{"compound": "(2×2)-O/Ru(0001) (0.25 ML, hcp hollow)", "system": "C atom (bonded to 3 H and C) of intact adsorbed EtOH, adsorption density 0.99 nm⁻²", "method": "RPBE ΔSCF on r²SCAN+rVV10 geometries", "remark": "the hole is probably overscreened in this small cell", "C 1s BE (vs. EF, one-point calibration to experiment) [eV]": 285.15}
{"compound": "bare Mo(110)", "system": "C atom (in C4H10Ga; bonded to 2 H, C and Ga, and to Mo of the surface) of reacted GaEt3 (split into C4H10Ga (on Mo) and C2H5 (on Mo)), coverage 0.89 per nm²", "method": "RPBE ΔSCF on r²SCAN+rVV10 geometries", "remark": "its lab check passed, but had no case like this; other products may be lower", "C 1s BE (vs. EF, one-point calibration to experiment) [eV]": 283.74}